DFT results

monoclinic HfO₂ (P2₁/c, No. 14), V_O–N_O complex, 4-fold Hf-coordinated O site (mean distance 2.20 Å) and 4-fold Hf-coordinated O site (mean distance 2.20 Å), total magnetic moment 0 μB for q = -1 and 1 μB for q = -2, metastable configuration for q = -2 by r²SCAN (remark: the pair isn't bound at some charges; one charge would lose its carrier to a band; the host also self-traps holes; such values missed their lab check) => emission width at 0 K (hole capture at charge -2) 0.45 eV
diamond cubic Si (Fd-3m, No. 227), Se_Si–Ga_Si complex, net magnetization 0 μB (q = +1), 1 μB (q = 0) by HSE (remark: such values missed their lab check) => emission width at 0 K (electron capture at charge +1) 0.06 eV, emission width at 0 K (hole capture at charge 0) 0.07 eV